First-principles data

Formula  Case  Theory  Remark  Result
bare W(110)  ordered monolayer of the phosphonic acid C12H11O3P (R-PO(OH)2 → RPO3H* + ½ H2, R = biphenyl-4-yl), 4.72 molecules per nm², 2 per cell  rev-vdW-DF2  this kind of calculation missed its lab check; such changes were mostly too negative  overlayer-induced change in work function ΔW -2.63 eV
bare TiN(100) surface  ordered monolayer of the thiol C6H6S (R-SH → RS* + ½ H2, R = phenyl), coverage 3.2 molecules nm⁻², 2 per surface cell  rev-vdW-DF2  this kind of calculation missed its lab check; such changes were mostly too negative  overlayer-induced change in work function ΔW 1.00 eV
hydroxylated α-Al2O3(0001) (15.3 bridging OH/nm²)  ordered monolayer of the aminosilane C15H35NSi (O-H* + R-SiMe2(NMe2) → O-SiMe2R* + HNMe2, R = undecyl), coverage 2.56 molecules nm⁻², 2 per surface cell  optB88-vdW on rev-vdW-DF2 geometries  this kind of calculation missed its lab check; such changes were mostly too negative  Φ_coated − Φ_uncoated (step in E_vac at zero band bending) 0.27 eV
adsorbate-free Ru(0001) surface  ordered monolayer of the thiol C11H22S (R-SH → RS* + ½ H2, R = undec-10-enyl), coverage 3.97 molecules nm⁻², 1 per surface cell  rev-vdW-DF2  this kind of calculation missed its lab check; such changes were mostly too negative  overlayer-induced change in work function ΔW -2.04 eV
adsorbate-free Ir(111) surface  ordered monolayer of the thiol C12H26S (R-SH → RS* + ½ H2, R = dodecyl), coverage 5.24 molecules nm⁻², 1 per surface cell  r2SCAN+rVV10 on rev-vdW-DF2 geometries  this kind of calculation missed its lab check; such changes were mostly too negative  overlayer-induced change in work function ΔW -2.36 eV
adsorbate-free Mo(110) surface  ordered monolayer of the amine C18H39N (R-NH2 → RNH2*, R = octadecyl), coverage 4.09 molecules nm⁻², 2 per surface cell  BEEF-vdW on rev-vdW-DF2 geometries  this kind of calculation missed its lab check; such changes were mostly too negative  overlayer-induced change in work function ΔW -2.47 eV
bare Cu2O(111)  ordered monolayer of the amine C10H6F17N (R-NH2 → RNH2*, R = 1H,1H,2H,2H-perfluorodecyl), 2.15 molecules per nm², 2 per cell  r2SCAN+rVV10 on rev-vdW-DF2 geometries  this kind of calculation missed its lab check; such changes were mostly too negative; a non-stoichiometric surface may be more stable; includes a rearrangement of the surface  Φ_coated − Φ_uncoated (step in E_vac at zero band bending) -1.26 eV
adsorbate-free Au(111) surface  ordered monolayer of the thiol C18H38S (R-SH → RS* + ½ H2, R = octadecyl), coverage 4.58 molecules nm⁻², 1 per surface cell  r2SCAN+rVV10 on rev-vdW-DF2 geometries  this kind of calculation missed its lab check; without the metal adatoms that real thiolates bind; such changes were mostly too negative; without the herringbone reconstruction  overlayer-induced change in work function ΔW -1.34 eV
adsorbate-free Cu(100) surface  ordered monolayer of the amine C8H19N (R-NH2 → RNH2*, R = octyl), coverage 3.94 molecules nm⁻², 1 per surface cell  optB88-vdW on rev-vdW-DF2 geometries  this kind of calculation missed its lab check; such changes were mostly too negative; noisy by about 0.05 eV  overlayer-induced change in work function ΔW -2.26 eV
(001) face of bare monoclinic WO3  ordered monolayer of the alcohol C10H5F17O (R-OH → RO* + H*, R = 1H,1H,2H,2H-perfluorodecyl, H* on a surface anion), coverage 3.69 molecules nm⁻², 2 per surface cell  BEEF-vdW on rev-vdW-DF2 geometries  this kind of calculation missed its lab check; such changes were mostly too negative; protons moved, so the layer isn't quite the equation's product  Φ_coated − Φ_uncoated (step in E_vac at zero band bending) -0.36 eV
hydroxylated α-quartz SiO2(0001) (9.7 geminal silanols/nm²)  ordered monolayer of the aminosilane C15H35NOSi (O-H* + R-SiMe2(NMe2) → O-SiMe2R* + HNMe2, R = 11-hydroxyundecyl), coverage 1.95 molecules nm⁻², 2 per surface cell  optB88-vdW on rev-vdW-DF2 geometries  this kind of calculation missed its lab check; such changes were mostly too negative  Φ_coated − Φ_uncoated (step in E_vac at zero band bending) -0.68 eV
Si(100)-(2×1), with one H on each dimer atom  ordered monolayer of the alkene C8H3F5 (Si-H* + R-CH=CH2 → Si-CH2CH2R*, R = pentafluorophenyl), 3.38 molecules per nm², 2 per cell  optB88-vdW on rev-vdW-DF2 geometries  this kind of calculation missed its lab check; such changes were mostly too negative  Φ_coated − Φ_uncoated (step in E_vac at zero band bending) 0.89 eV
pristine (101) face of TiO2 in the anatase structure  ordered monolayer of the carboxylic acid C9H18O2 (R-COOH → RCOO* + H*, R = octyl, H* on a surface anion), coverage 3.45 molecules nm⁻², 2 per surface cell  BEEF-vdW on rev-vdW-DF2 geometries  this kind of calculation missed its lab check; such changes were mostly too negative; protons moved, so the layer isn't quite the equation's product  Φ_coated − Φ_uncoated (step in E_vac at zero band bending) -1.44 eV
adsorbate-free Co(0001) surface  ordered monolayer of the sulfonic acid C18H38O3S (R-SO3H → RSO3* + ½ H2, R = octadecyl), coverage 3.17 molecules nm⁻², 1 per surface cell  BEEF-vdW on rev-vdW-DF2 geometries  this kind of calculation missed its lab check; such changes were mostly too negative  overlayer-induced change in work function ΔW 0.03 eV
(001) face of bare monoclinic HfO2  ordered monolayer of the sulfonic acid C18H38O3S (R-SO3H → RSO3* + H*, R = octadecyl, H* on a surface anion), coverage 3.79 molecules nm⁻², 1 per surface cell  optB88-vdW on rev-vdW-DF2 geometries  this kind of calculation missed its lab check; such changes were mostly too negative  Φ_coated − Φ_uncoated (step in E_vac at zero band bending) -1.28 eV
bare GaN(10-10) surface  ordered monolayer of the thiol C12H26S (R-SH → RS* + H*, R = dodecyl, H* on a surface anion), coverage 2.43 molecules nm⁻², 2 per surface cell  BEEF-vdW on rev-vdW-DF2 geometries  this kind of calculation missed its lab check; such changes were mostly too negative  Φ_coated − Φ_uncoated (step in E_vac at zero band bending) -0.27 eV
(-111) face of bare monoclinic ZrO2  ordered monolayer of the amine C12H27N (R-NH2 → RNH2*, R = dodecyl), coverage 4.51 molecules nm⁻², 2 per surface cell  rev-vdW-DF2  this kind of calculation missed its lab check; such changes were mostly too negative  Φ_coated − Φ_uncoated (step in E_vac at zero band bending) -2.38 eV
bare Ag(111)  ordered monolayer of the thiol C18H38S (R-SH → RS* + ½ H2, R = octadecyl), 3.97 molecules per nm², 2 per cell  BEEF-vdW on rev-vdW-DF2 geometries  this kind of calculation missed its lab check; without the metal adatoms that real thiolates bind; such changes were mostly too negative  overlayer-induced change in work function ΔW -0.56 eV
4H-SiC(0001), with one OH on each top Si atom  ordered monolayer of the silanetriol C18H40O3Si (O-H* + R-Si(OH)3 → O-Si(OH)2R* + H2O, R = octadecyl), coverage 3.49 molecules nm⁻², 2 per surface cell  rev-vdW-DF2  this kind of calculation missed its lab check; on the hexagonally stacked one of this polytype's two terraces; such changes were mostly too negative; the silanes aren't cross-linked; a proton has passed between the heads, so the equation gives their average form  Φ_coated − Φ_uncoated (step in E_vac at zero band bending) 0.59 eV